1. BMo (P-6m2): r2SCAN meta-GGA net spin moment 0.00 μB per atom
2. LiTe6Zr3 (P-3m1): r2SCAN meta-GGA net spin moment 0.00 μB per atom
3. Ge2ScZn2 (P-3m1): r2SCAN meta-GGA net spin moment 0.00 μB per atom
4. Ca2Mn3O8 (C2/m): r2SCAN+U+rVV10 (remark: the magnetic order is undecided) net spin moment 0.69 μB per atom
5. S4Se2Ti3 (P3m1): r2SCAN+D4 net spin moment 0.00 μB per atom
6. Co6FeMn5 (Cmmm): r2SCAN meta-GGA net spin moment 2.10 μB per atom
7. NaNi2O4 (P2/m): r2SCAN+U (remark: the magnetic order is undecided) net spin moment 0.14 μB per atom
8. GaInTe4Zn (I-4): r2SCAN+rVV10 net spin moment 0.00 μB per atom